Q: What does r²SCAN+SOC give for a substitutional antimony impurity at the phosphorus site (SbP) (8-fold site) in HgSr2P2 in Cmc21 (1 of 12 replaced) (remark: doubtful: it includes the strain energy of another functional's geometry)?
A: The substitution energy E_sub is 0.3 eV.

Q: What does PET-OMat-S (machine-learned potential) give for neutral yttrium on the gallium site (YGa) (site 1 of 3) in Ga3Y4Mg in P4/mmm (32-atom supercell, referenced to the pure elements)?
A: The E_form is 2.1 eV.